Simulation summary

| formula | space group | case | theory | result |
|---|---|---|---|---|
| K2CuNbS4 | Fddd | on the r2SCAN+rVV10 structure | an optimally tuned hybrid with spin-orbit coupling | calculated VBM–CBM gap 3.66 eV |
| francisite (BiCu3O2(SeO3)2Cl) | - | - | PBE0 | net magnetic moment μ 0.20 μ_B/atom |